Calculated properties

The complex formed by a magnesium atom occupying a hafnium lattice site and a lanthanum atom occupying a zirconium lattice site in HfZrO<sub>4</sub> (Pc) (alloy in an ordered configuration) was studied in r2SCAN (remark: the host may rearrange around La_Zr–Mg_Hf(-1)), where its metastable double acceptor level (1-/2-) above E<sub>v</sub> equals 0.93 eV.
Within HSE06, the complex formed by the fluorine interstitial and the fluorine interstitial in InGaZnO<sub>4</sub> (P2/m) (alloy in an ordered configuration) is found to have a metastable acceptor level (0/1-) above E<sub>v</sub> of 2.13 eV, a metastable acceptor level (0/1-) below E<sub>c</sub> of 0.85 eV, a metastable double acceptor level (1-/2-) above E<sub>v</sub> of 1.76 eV and a metastable double acceptor level (1-/2-) below E<sub>c</sub> of 1.22 eV.